a free-standing (101) film of 6 cation layers cut from tetragonal (P42/nmc) ZrO2, indexed on a 3.6 × 3.6 × 5.2 Å cell, 1×2 cell, bare, doped with 2 Al for Zr and 1 O vacancy per 91 Å² cell, dopants in the middle layers by PBEsol on r2SCAN+rVV10 geometries (remark: not checked against measurements) => solution energy (taking up corundum and giving off monoclinic ZrO2) 0.891 eV per Al, magnitude of the change on doping in the vacuum-level step 0.24 eV